compound, space group, case, theory, remark, result
(001) stannite-type CuZn2InSe4 surface, -, -, the study of adsorption in HSE06 (starting from r2SCAN's structures), -, CO adsorption energy (HSE06) -0.08 eV
(101) scheelite zirconium orthogermanate surface, -, slab: large, the study of adsorption in HSE06 (starting from r2SCAN's structures), -, CO adsorption energy (HSE06) -0.47 eV
CaHfSi2O7, C2, (001) surface, the study of adsorption in HSE06 (starting from r2SCAN's structures), -, CO adsorption energy (HSE06) -1.21 eV
(001) K2NiF4-type Sr2MoO4 surface, -, slab: large, the study of adsorption in HSE06 (starting from r2SCAN's structures), -, CO adsorption energy (HSE06) -1.05 eV
(001) chalcopyrite cadmium tin diphosphide surface, -, -, the study of adsorption in HSE06 (starting from r2SCAN+rVV10's structures), -, CO adsorption energy (HSE06) -0.14 eV
(010) ZrGeTe3 surface, Pnma, -, the study of adsorption in HSE06 (starting from r2SCAN+rVV10's structures), -, CO adsorption energy (HSE06) -0.78 eV
(010) Cs3GeSe3 surface, C2/c, slab: large, the study of adsorption in HSE06 (starting from r2SCAN+rVV10's structures), -, CO adsorption energy (HSE06) -0.14 eV
(102) AgZn2InTe4 surface, I-42m, -, the study of adsorption in HSE06 (starting from r2SCAN's structures), -, CO adsorption energy (HSE06) -0.17 eV
α-BiBr, C2/m, (10-1) surface, the study of adsorption in HSE06 (starting from r2SCAN+rVV10's structures), -, CO adsorption energy (HSE06) 0.00 eV
(10-10) Rb3TlAu6Se5 surface, P31m, -, the study of adsorption in HSE06 (starting from r2SCAN+rVV10's structures), -, CO adsorption energy (HSE06) -0.49 eV
(100) B19 MoRh surface, -, -, the study of adsorption in HSE06 (starting from r2SCAN's structures), -, CO adsorption energy (HSE06) -1.90 eV
(100) α-cadmium diphosphide surface, -, -, the study of adsorption in HSE06 (starting from r2SCAN's structures), -, CO adsorption energy (HSE06) -0.18 eV
CsAgO, I4/mmm, (110) surface, the study of adsorption in HSE06 (starting from r2SCAN's structures), -, CO adsorption energy (HSE06) -1.69 eV
(10-10) Ca5Ni9As7 surface, P-6, -, the study of adsorption in HSE06 (starting from r2SCAN's structures), on one of two sides that nearly tie, CO adsorption energy (HSE06) -1.223 eV; HSE06 adsorption energy difference E_ads(H) − E_ads(CO) 0.66 eV